Computed values

Rb2CdIn4As (P4mm); PBEsol; crystal density: 5.63 g cm⁻³; electronic DOS g(EF): 0.27 per eV per atom
LiIr3 (P63/mmc); r2SCAN; crystal density: 17.97 g cm⁻³; cohesive energy of the solid: 5.71 eV/atom; electronic DOS g(EF): 0.896 per eV per atom